DFT results

C4H3Cl2NS [P21/c], at 1.5 GPa
functional: r²SCAN+D3(BJ)
remark: without LO-TO splitting
top optical phonon: 3249 cm⁻¹

CCuNO [P21/m]
functional: LDA
calculated band gap: 3.12 eV